First-principles data

## Na₄Fe₅O₁₀ (P1̄)
r²SCAN+U+rVV10 results
rigidity modulus: 62 GPa
Young's modulus (Y): 158 GPa